Calculated properties

- monoclinic ordered Ge₀.₇₅Sn₀.₂₅ (space group P2₁/m), under biaxial strain of +0.8% in the (001) plane: DFT-r2SCAN longest distance from Sn to its first shell of neighbours 2.729 Å, strain normal to the (001) plane -0.415 %
- orthorhombic Sn₂NiCu₅ (space group Pmm2), -1.6% [010] uniaxial strain: DFT-PBE longest distance from Sn to its first shell of neighbours 2.817 Å, mean transverse strain 0.518 %
- monoclinic Sn₂Cu₅Ag (space group Pm), under biaxial strain of -0.5% in the (001) plane: DFT (LDA) longest distance from Sn to its first shell of neighbours 2.930 Å, strain normal to the (001) plane 0.699 %
- Sn2GeSi2 (space group Imm2), +1.2% uniaxial strain along [100]: DFT-r2SCAN longest distance from Sn to its first shell of neighbours 2.765 Å, mean transverse strain -0.244 %
- monoclinic SnPb₅Se₆ (space group P2/m), under biaxial strain of +1.6% in the (010) plane: DFT-r2SCAN longest distance from Sn to its first shell of neighbours 3.088 Å
- Mn5FeSn2 (space group Amm2), -2% uniaxial strain along [010]: DFT-PBEsol longest distance from Sn to its first shell of neighbours 2.710 Å, mean transverse strain 0.573 %
- orthorhombic BiSn (space group Cmce), -2.25% [010] uniaxial strain: DFT-PBE longest distance from Sn to its first shell of neighbours 3.745 Å, mean transverse strain 0.837 %
- SnGe (space group Imm2), +1% biaxial strain in the (001) plane: DFT-PBE longest distance from Sn to its first shell of neighbours 2.875 Å, strain normal to the (001) plane -0.861 %